Computed values

Mg-Ag-Zn compound Mg6Ag2Zn (space group P-3m1, #164); r2SCAN; ⟨q_Bader⟩(Mg): 1.35 e; ⟨q_Bader⟩(Ag): -3.22 e; ⟨q_Bader⟩(Zn): -1.64 e